DFT results

SnInAg₂Au (#42) by DFT (LDA) (remark: doubtful: it includes the strain energy of another functional's geometry) → energy of mixing from AuAg2In2 and AuAg2Sn2 in the I4mm structure 20.17 meV/atom